Simulation summary

Compound, Space group, Method, Electron band mass [mₑ]
SSe9Zr5, P3m1, HLE17, 0.63